Relaxed structures from a DFT study of these cases, among others:
- a bilayer of WSiGeN4 (N-Ge-N-W-N-Si-N from the bottom) on WSi2N4 in AbBcBbA BaAcAaB stacking; sites lettered from the bottom, anions in capitals, strained to a common lattice
- a bilayer of WSiGeN4 (N-Ge-N-W-N-Si-N from the bottom) on WSi2N4 in AbBcBbA CbBaBbC stacking; sites lettered from the bottom, anions in capitals, strained to a common lattice
- a bilayer of WSiGeN4 (N-Ge-N-W-N-Si-N from the bottom) on WSi2N4 midway between AbBcBbA BaAcAaB and AbBcBbA CbBaBbC stacking; sites lettered from the bottom, anions in capitals, strained to a common lattice
- a bilayer of WSiGeN4 (N-Ge-N-W-N-Si-N from the bottom) on WSi2N4 in AbBcBbA AcCbCcA stacking; sites lettered from the bottom, anions in capitals, strained to a common lattice
- a bilayer of WSiGeN4 (N-Ge-N-W-N-Si-N from the bottom) on WSi2N4 sliding from AbBcBbA BaAcAaB to AbBcBbA CbBaBbC stacking; sites lettered from the bottom, anions in capitals, strained to a common lattice
- a bilayer of WSiGeN4 (N-Ge-N-W-N-Si-N from the bottom) on WSi2N4 with its upper layer shifted 1/6 of the cell's long diagonal from AbBcBbA AcCbCcA stacking; sites lettered from the bottom, anions in capitals, strained to a common lattice
- a bilayer of WSiGeN4 (N-Ge-N-W-N-Si-N from the bottom) on WSi2N4 with its upper layer shifted 5/12 of the cell's long diagonal from AbBcBbA AcCbCcA stacking; sites lettered from the bottom, anions in capitals, strained to a common lattice
- a bilayer of WSiGeN4 (N-Ge-N-W-N-Si-N from the bottom) on WSi2N4 with its upper layer shifted 7/12 of the cell's long diagonal from AbBcBbA AcCbCcA stacking; sites lettered from the bottom, anions in capitals, strained to a common lattice

They can include metastable forms, forms that only their symmetry keeps from distorting, and reference structures, such as a clean host or a free molecule. Many lattices were held, and may come from another functional.

A free-standing sheet (1 Ge, 8 N, 3 Si and 2 W atoms), relaxed in r2SCAN+rVV10:
14
Lattice="2.5278 -1.4594 0 2.5278 1.4594 0 0 0 32" pbc="T T F"
N 0 0 7.215
Si 1.685 0 7.698
N 1.685 0 9.433
W 3.37 0 10.682
N 1.685 0 11.93
Si 1.685 0 13.665
N 0 0 14.146
N 0 0 17.586
Ge 3.37 0 18.226
N 3.37 0 20.075
W 1.685 0 21.319
N 3.37 0 22.567
Si 3.37 0 24.302
N 0 0 24.785

A free-standing sheet (1 Ge, 8 N, 3 Si and 2 W atoms), relaxed in r2SCAN+rVV10 with the layers' lateral shift held:
14
Lattice="2.5278 -1.4594 0 2.5278 1.4594 0 0 0 32" pbc="T T F"
N 0.011 0 7.349
Si 1.696 0 7.832
N 1.69 0 9.567
W 3.373 0 10.816
N 1.685 0 12.064
Si 1.672 0 13.799
N 5.04 0 14.28
N 0.862 0 17.453
Ge 4.231 0 18.092
N 4.21 0 19.941
W 2.523 0 21.185
N 4.206 0 22.433
Si 4.201 0 24.168
N 0.831 0 24.651

A free-standing sheet (1 Ge, 8 N, 3 Si and 2 W atoms), relaxed in r2SCAN+rVV10:
14
Lattice="2.5278 -1.4594 0 2.5278 1.4594 0 0 0 32" pbc="T T F"
N 0 0 7.519
Si 1.685 0 8.001
N 1.685 0 9.737
W 3.37 0 10.985
N 1.685 0 12.233
Si 1.685 0 13.969
N 0 0 14.447
N 1.685 0 17.287
Ge 0 0 17.923
N 0 0 19.771
W 3.37 0 21.015
N 0 0 22.263
Si 0 0 23.999
N 1.685 0 24.481

A free-standing sheet (1 Ge, 8 N, 3 Si and 2 W atoms), relaxed in r2SCAN+rVV10 with the layers' lateral shift held:
14
Lattice="2.5278 -1.4594 0 2.5278 1.4594 0 0 0 32" pbc="T T F"
N 5.048 0 7.48
Si 1.678 0 7.962
N 1.682 0 9.698
W 3.368 0 10.946
N 1.685 0 12.194
Si 1.695 0 13.93
N 0.011 0 14.409
N 2.093 0 17.325
Ge 0.408 0 17.962
N 0.423 0 19.811
W 3.795 0 21.054
N 0.426 0 22.302
Si 0.43 0 24.038
N 2.115 0 24.52

A free-standing sheet (1 Ge, 8 N, 3 Si and 2 W atoms), relaxed in r2SCAN+rVV10 with the layers' lateral shift held:
14
Lattice="2.5278 -1.4594 0 2.5278 1.4594 0 0 0 32" pbc="T T F"
N 5.051 0 7.428
Si 1.68 0 7.91
N 1.683 0 9.646
W 3.369 0 10.894
N 1.685 0 12.142
Si 1.692 0 13.877
N 0.007 0 14.358
N 2.519 0 17.375
Ge 0.834 0 18.014
N 0.844 0 19.863
W 4.215 0 21.106
N 0.846 0 22.354
Si 0.848 0 24.09
N 2.533 0 24.572

A free-standing sheet (1 Ge, 8 N, 3 Si and 2 W atoms), relaxed in r2SCAN+rVV10 with the layers' lateral shift held:
14
Lattice="2.5278 -1.4594 0 2.5278 1.4594 0 0 0 32" pbc="T T F"
N 0 0 7.415
Si 1.685 0 7.898
N 1.685 0 9.633
W 3.37 0 10.881
N 1.685 0 12.13
Si 1.686 0 13.865
N 0 0 14.346
N 2.948 0 17.387
Ge 1.263 0 18.027
N 1.264 0 19.875
W 4.635 0 21.119
N 1.264 0 22.367
Si 1.264 0 24.102
N 2.95 0 24.585

A free-standing sheet (1 Ge, 8 N, 3 Si and 2 W atoms), relaxed in r2SCAN+rVV10:
14
Lattice="2.5278 -1.4594 0 2.5278 1.4594 0 0 0 32" pbc="T T F"
N 0 0 7.42
Si 1.685 0 7.903
N 1.685 0 9.638
W 3.37 0 10.886
N 1.685 0 12.135
Si 1.685 0 13.87
N 0 0 14.351
N 3.37 0 17.382
Ge 1.685 0 18.022
N 1.685 0 19.87
W 0 0 21.114
N 1.685 0 22.362
Si 1.685 0 24.097
N 3.37 0 24.58

A free-standing sheet (1 Ge, 8 N, 3 Si and 2 W atoms), relaxed in r2SCAN+rVV10 with the layers' lateral shift held:
14
Lattice="2.5278 -1.4594 0 2.5278 1.4594 0 0 0 32" pbc="T T F"
N 5.049 0 7.329
Si 1.679 0 7.812
N 1.682 0 9.547
W 3.369 0 10.795
N 1.685 0 12.044
Si 1.693 0 13.779
N 0.009 0 14.259
N 4.202 0 17.473
Ge 2.518 0 18.113
N 2.529 0 19.962
W 0.845 0 21.205
N 2.531 0 22.453
Si 2.535 0 24.189
N 4.22 0 24.671

A free-standing sheet (1 Ge, 8 N, 3 Si and 2 W atoms), relaxed in rev-vdW-DF2:
14
Lattice="2.5399 -1.4664 0 2.5399 1.4664 0 0 0 32" pbc="T T F"
N 0 0 7.182
Si 1.693 0 7.67
N 1.693 0 9.416
W 3.386 0 10.665
N 1.693 0 11.913
Si 1.693 0 13.659
N 0 0 14.147
N 0 0 17.574
Ge 3.386 0 18.229
N 3.386 0 20.092
W 1.693 0 21.336
N 3.386 0 22.584
Si 3.386 0 24.33
N 0 0 24.818

A free-standing sheet (1 Ge, 8 N, 3 Si and 2 W atoms), relaxed in rev-vdW-DF2 with the layers' lateral shift held:
14
Lattice="2.5399 -1.4664 0 2.5399 1.4664 0 0 0 32" pbc="T T F"
N 0.01 0 7.304
Si 1.703 0 7.792
N 1.698 0 9.539
W 3.389 0 10.787
N 1.693 0 12.036
Si 1.681 0 13.782
N 5.066 0 14.269
N 0.867 0 17.452
Ge 4.252 0 18.107
N 4.23 0 19.969
W 2.535 0 21.213
N 4.226 0 22.461
Si 4.221 0 24.207
N 0.834 0 24.696

A free-standing sheet (1 Ge, 8 N, 3 Si and 2 W atoms), relaxed in rev-vdW-DF2:
14
Lattice="2.5399 -1.4664 0 2.5399 1.4664 0 0 0 32" pbc="T T F"
N 0 0 7.469
Si 1.693 0 7.957
N 1.693 0 9.704
W 3.386 0 10.952
N 1.693 0 12.201
Si 1.693 0 13.947
N 0 0 14.432
N 1.693 0 17.29
Ge 0 0 17.941
N 0 0 19.804
W 3.386 0 21.048
N 0 0 22.296
Si 0 0 24.042
N 1.693 0 24.53

A free-standing sheet (1 Ge, 8 N, 3 Si and 2 W atoms), relaxed in rev-vdW-DF2 with the layers' lateral shift held:
14
Lattice="2.5399 -1.4664 0 2.5399 1.4664 0 0 0 32" pbc="T T F"
N 5.072 0 7.432
Si 1.686 0 7.921
N 1.69 0 9.667
W 3.384 0 10.915
N 1.693 0 12.164
Si 1.703 0 13.91
N 0.01 0 14.396
N 2.101 0 17.325
Ge 0.408 0 17.978
N 0.426 0 19.841
W 3.814 0 21.085
N 0.429 0 22.333
Si 0.433 0 24.079
N 2.126 0 24.567

A free-standing sheet (1 Ge, 8 N, 3 Si and 2 W atoms), relaxed in rev-vdW-DF2 with the layers' lateral shift held:
14
Lattice="2.5399 -1.4664 0 2.5399 1.4664 0 0 0 32" pbc="T T F"
N 5.075 0 7.376
Si 1.689 0 7.864
N 1.691 0 9.61
W 3.385 0 10.858
N 1.693 0 12.107
Si 1.7 0 13.853
N 0.007 0 14.34
N 2.53 0 17.381
Ge 0.836 0 18.035
N 0.848 0 19.898
W 4.236 0 21.142
N 0.85 0 22.39
Si 0.853 0 24.136
N 2.546 0 24.624

A free-standing sheet (1 Ge, 8 N, 3 Si and 2 W atoms), relaxed in rev-vdW-DF2 with the layers' lateral shift held:
14
Lattice="2.5399 -1.4664 0 2.5399 1.4664 0 0 0 32" pbc="T T F"
N 5.079 0 7.36
Si 1.693 0 7.848
N 1.693 0 9.595
W 3.386 0 10.843
N 1.693 0 12.091
Si 1.694 0 13.837
N 0.001 0 14.325
N 2.962 0 17.395
Ge 1.268 0 18.051
N 1.27 0 19.913
W 4.657 0 21.157
N 1.27 0 22.405
Si 1.271 0 24.151
N 2.964 0 24.639

A free-standing sheet (1 Ge, 8 N, 3 Si and 2 W atoms), relaxed in rev-vdW-DF2:
14
Lattice="2.5399 -1.4664 0 2.5399 1.4664 0 0 0 32" pbc="T T F"
N 0 0 7.366
Si 1.693 0 7.854
N 1.693 0 9.601
W 3.386 0 10.849
N 1.693 0 12.097
Si 1.693 0 13.843
N 0 0 14.332
N 3.386 0 17.389
Ge 1.693 0 18.045
N 1.693 0 19.907
W 0 0 21.151
N 1.693 0 22.399
Si 1.693 0 24.145
N 3.386 0 24.633

A free-standing sheet (1 Ge, 8 N, 3 Si and 2 W atoms), relaxed in rev-vdW-DF2 with the layers' lateral shift held:
14
Lattice="2.5399 -1.4664 0 2.5399 1.4664 0 0 0 32" pbc="T T F"
N 5.074 0 7.276
Si 1.688 0 7.764
N 1.691 0 9.51
W 3.385 0 10.758
N 1.693 0 12.007
Si 1.7 0 13.753
N 0.008 0 14.24
N 4.222 0 17.48
Ge 2.53 0 18.135
N 2.541 0 19.998
W 0.849 0 21.242
N 2.543 0 22.49
Si 2.547 0 24.236
N 4.24 0 24.724

A free-standing sheet (1 Ge, 8 N, 3 Si and 2 W atoms), relaxed in optB86b-vdW:
14
Lattice="2.539 -1.4659 0 2.539 1.4659 0 0 0 32" pbc="T T F"
N 0 0 7.186
Si 1.693 0 7.677
N 1.693 0 9.423
W 3.385 0 10.672
N 1.693 0 11.921
Si 1.693 0 13.667
N 0 0 14.158
N 0 0 17.566
Ge 3.385 0 18.222
N 3.385 0 20.084
W 1.693 0 21.328
N 3.385 0 22.577
Si 3.385 0 24.323
N 0 0 24.814

A free-standing sheet (1 Ge, 8 N, 3 Si and 2 W atoms), relaxed in optB86b-vdW with the layers' lateral shift held:
14
Lattice="2.539 -1.4659 0 2.539 1.4659 0 0 0 32" pbc="T T F"
N 0.01 0 7.307
Si 1.703 0 7.797
N 1.697 0 9.544
W 3.388 0 10.793
N 1.693 0 12.042
Si 1.679 0 13.788
N 5.063 0 14.278
N 0.868 0 17.446
Ge 4.252 0 18.102
N 4.229 0 19.963
W 2.534 0 21.207
N 4.225 0 22.456
Si 4.219 0 24.203
N 0.833 0 24.693

A free-standing sheet (1 Ge, 8 N, 3 Si and 2 W atoms), relaxed in optB86b-vdW:
14
Lattice="2.539 -1.4659 0 2.539 1.4659 0 0 0 32" pbc="T T F"
N 0 0 7.471
Si 1.693 0 7.961
N 1.693 0 9.708
W 3.385 0 10.957
N 1.693 0 12.206
Si 1.693 0 13.952
N 0 0 14.44
N 1.693 0 17.285
Ge 0 0 17.938
N 0 0 19.799
W 3.385 0 21.043
N 0 0 22.292
Si 0 0 24.038
N 1.693 0 24.529

A free-standing sheet (1 Ge, 8 N, 3 Si and 2 W atoms), relaxed in optB86b-vdW with the layers' lateral shift held:
14
Lattice="2.539 -1.4659 0 2.539 1.4659 0 0 0 32" pbc="T T F"
N 5.07 0 7.434
Si 1.685 0 7.925
N 1.689 0 9.671
W 3.383 0 10.92
N 1.692 0 12.169
Si 1.703 0 13.915
N 0.011 0 14.404
N 2.1 0 17.32
Ge 0.408 0 17.974
N 0.426 0 19.836
W 3.813 0 21.08
N 0.429 0 22.328
Si 0.433 0 24.075
N 2.126 0 24.566

A free-standing sheet (1 Ge, 8 N, 3 Si and 2 W atoms), relaxed in optB86b-vdW with the layers' lateral shift held:
14
Lattice="2.539 -1.4659 0 2.539 1.4659 0 0 0 32" pbc="T T F"
N 5.073 0 7.377
Si 1.688 0 7.867
N 1.691 0 9.614
W 3.384 0 10.863
N 1.692 0 12.112
Si 1.699 0 13.858
N 0.007 0 14.348
N 2.529 0 17.376
Ge 0.836 0 18.032
N 0.848 0 19.893
W 4.234 0 21.137
N 0.85 0 22.386
Si 0.852 0 24.132
N 2.545 0 24.623

A free-standing sheet (1 Ge, 8 N, 3 Si and 2 W atoms), relaxed in optB86b-vdW with the layers' lateral shift held:
14
Lattice="2.539 -1.4659 0 2.539 1.4659 0 0 0 32" pbc="T T F"
N 0 0 7.363
Si 1.692 0 7.853
N 1.692 0 9.6
W 3.385 0 10.849
N 1.692 0 12.098
Si 1.694 0 13.844
N 0.001 0 14.335
N 2.961 0 17.389
Ge 1.268 0 18.046
N 1.27 0 19.907
W 4.655 0 21.151
N 1.27 0 22.4
Si 1.27 0 24.146
N 2.963 0 24.637

A free-standing sheet (1 Ge, 8 N, 3 Si and 2 W atoms), relaxed in optB86b-vdW:
14
Lattice="2.539 -1.4659 0 2.539 1.4659 0 0 0 32" pbc="T T F"
N 0 0 7.368
Si 1.693 0 7.859
N 1.693 0 9.605
W 3.385 0 10.854
N 1.693 0 12.103
Si 1.693 0 13.849
N 0 0 14.341
N 3.385 0 17.383
Ge 1.693 0 18.04
N 1.693 0 19.902
W 0 0 21.146
N 1.693 0 22.394
Si 1.693 0 24.141
N 3.385 0 24.632

A free-standing sheet (1 Ge, 8 N, 3 Si and 2 W atoms), relaxed in optB86b-vdW with the layers' lateral shift held:
14
Lattice="2.539 -1.4659 0 2.539 1.4659 0 0 0 32" pbc="T T F"
N 5.072 0 7.278
Si 1.687 0 7.769
N 1.69 0 9.515
W 3.384 0 10.764
N 1.693 0 12.013
Si 1.7 0 13.76
N 0.008 0 14.25
N 4.22 0 17.473
Ge 2.528 0 18.13
N 2.54 0 19.992
W 0.849 0 21.236
N 2.543 0 22.484
Si 2.546 0 24.231
N 4.239 0 24.722

A free-standing sheet (1 Ge, 8 N, 3 Si and 2 W atoms), relaxed in LDA:
14
Lattice="2.5182 -1.4539 0 2.5182 1.4539 0 0 0 32" pbc="T T F"
N 0 0 7.194
Si 1.679 0 7.675
N 1.679 0 9.409
W 3.358 0 10.643
N 1.679 0 11.878
Si 1.679 0 13.611
N 0 0 14.092
N 0 0 17.646
Ge 3.358 0 18.283
N 3.358 0 20.127
W 1.679 0 21.358
N 3.358 0 22.592
Si 3.358 0 24.325
N 0 0 24.806

A free-standing sheet (1 Ge, 8 N, 3 Si and 2 W atoms), relaxed in LDA with the layers' lateral shift held:
14
Lattice="2.5182 -1.4539 0 2.5182 1.4539 0 0 0 32" pbc="T T F"
N 0.008 0 7.355
Si 1.686 0 7.836
N 1.682 0 9.569
W 3.36 0 10.804
N 1.679 0 12.039
Si 1.669 0 13.772
N 5.025 0 14.252
N 0.855 0 17.486
Ge 4.212 0 18.122
N 4.195 0 19.966
W 2.514 0 21.197
N 4.192 0 22.431
Si 4.188 0 24.164
N 0.83 0 24.646

A free-standing sheet (1 Ge, 8 N, 3 Si and 2 W atoms), relaxed in LDA:
14
Lattice="2.5182 -1.4539 0 2.5182 1.4539 0 0 0 32" pbc="T T F"
N 0 0 7.574
Si 1.679 0 8.055
N 1.679 0 9.788
W 3.358 0 11.023
N 1.679 0 12.257
Si 1.679 0 13.991
N 0 0 14.468
N 1.679 0 17.27
Ge 0 0 17.903
N 0 0 19.747
W 3.358 0 20.978
N 0 0 22.212
Si 0 0 23.946
N 1.679 0 24.427

A free-standing sheet (1 Ge, 8 N, 3 Si and 2 W atoms), relaxed in LDA with the layers' lateral shift held:
14
Lattice="2.5182 -1.4539 0 2.5182 1.4539 0 0 0 32" pbc="T T F"
N 5.029 0 7.525
Si 1.671 0 8.006
N 1.675 0 9.74
W 3.355 0 10.974
N 1.678 0 12.209
Si 1.689 0 13.943
N 0.011 0 14.421
N 2.083 0 17.317
Ge 0.404 0 17.952
N 0.422 0 19.796
W 3.781 0 21.026
N 0.425 0 22.26
Si 0.429 0 23.994
N 2.108 0 24.475

A free-standing sheet (1 Ge, 8 N, 3 Si and 2 W atoms), relaxed in LDA with the layers' lateral shift held:
14
Lattice="2.5182 -1.4539 0 2.5182 1.4539 0 0 0 32" pbc="T T F"
N 5.032 0 7.448
Si 1.674 0 7.929
N 1.677 0 9.663
W 3.356 0 10.898
N 1.678 0 12.132
Si 1.685 0 13.866
N 0.007 0 14.346
N 2.508 0 17.392
Ge 0.829 0 18.029
N 0.841 0 19.873
W 4.2 0 21.103
N 0.843 0 22.337
Si 0.846 0 24.071
N 2.524 0 24.552

A free-standing sheet (1 Ge, 8 N, 3 Si and 2 W atoms), relaxed in LDA with the layers' lateral shift held:
14
Lattice="2.5182 -1.4539 0 2.5182 1.4539 0 0 0 32" pbc="T T F"
N 5.036 0 7.417
Si 1.678 0 7.898
N 1.678 0 9.632
W 3.357 0 10.867
N 1.679 0 12.101
Si 1.68 0 13.835
N 0.001 0 14.315
N 2.936 0 17.423
Ge 1.257 0 18.06
N 1.26 0 19.904
W 4.617 0 21.134
N 1.26 0 22.368
Si 1.26 0 24.102
N 2.939 0 24.583

A free-standing sheet (1 Ge, 8 N, 3 Si and 2 W atoms), relaxed in LDA:
14
Lattice="2.5182 -1.4539 0 2.5182 1.4539 0 0 0 32" pbc="T T F"
N 0 0 7.421
Si 1.679 0 7.902
N 1.679 0 9.636
W 3.358 0 10.871
N 1.679 0 12.105
Si 1.679 0 13.839
N 0 0 14.319
N 3.358 0 17.418
Ge 1.679 0 18.056
N 1.679 0 19.9
W 0 0 21.13
N 1.679 0 22.364
Si 1.679 0 24.098
N 3.358 0 24.579

A free-standing sheet (1 Ge, 8 N, 3 Si and 2 W atoms), relaxed in LDA with the layers' lateral shift held:
14
Lattice="2.5182 -1.4539 0 2.5182 1.4539 0 0 0 32" pbc="T T F"
N 5.033 0 7.31
Si 1.675 0 7.791
N 1.677 0 9.525
W 3.357 0 10.759
N 1.679 0 11.994
Si 1.683 0 13.727
N 0.005 0 14.208
N 4.19 0 17.53
Ge 2.512 0 18.167
N 2.519 0 20.011
W 0.841 0 21.242
N 2.52 0 22.475
Si 2.522 0 24.209
N 4.201 0 24.69

A free-standing sheet (1 Ge, 8 N, 3 Si and 2 W atoms), relaxed in r2SCAN+rVV10 with the layers' lateral shift held:
14
Lattice="2.5278 -1.4594 0 2.5278 1.4594 0 0 0 32" pbc="T T F"
N 2.524 1.452 7.392
Si 1.682 -0.008 7.874
N 1.683 -0.004 9.609
W 3.369 -0.002 10.858
N 1.685 0 12.106
Si 1.69 0.01 13.841
N 2.533 -1.448 14.321
N 2.521 0.35 17.411
Ge 0.836 0.351 18.05
N 0.844 0.367 19.899
W 4.215 0.368 21.143
N 0.845 0.37 22.391
Si 0.847 0.374 24.126
N 2.532 0.374 24.608
